an O vacancy with added 2 H near the interface of HfO2/SiO2 on Si0.75Ge0.25(001) strained to Si (at a depth of 0.1 Å in a-SiO₂ from interface 1, its boundary with the upper Si₀.₇₅Ge₀.₂₅(001) surface) was studied in hybrid DFT (HSE06) (remark: one site in one model; one charge is only metastable; the passivant doesn't stay bonded at the defect; this method missed its lab check), where its thermodynamic charge-state transition energy (+1/0) from the valence band top of Si₀.₇₅Ge₀.₂₅ equals -2.36 eV.
interstitial H near the interface of SiO₂ on Si₀.₇₅Ge₀.₂₅(001) strained to Si (distance to interface 1 = 5.4 Å, in a-SiO₂, CN(O) = 1 at q = +1, CN(Si) = 1 at q = -1) was studied in HISS (remark: one site in one model; its depth differs with its charge; the same calculation in HSE06 missed its lab check), where its thermodynamic charge-state transition energy (+1/-1) from the valence band top of Si₀.₇₅Ge₀.₂₅ equals 0.75 eV.